{"compound": "wurtzite GaSb(11-20) slab", "space_group": "P6_3mc", "system": "6.5 Å film", "method": "PBEsol+D3", "EA [eV]": 4.36, "experimental value": "GaSb (F-43m): electron affinity = 4.06 eV (approximate value)"}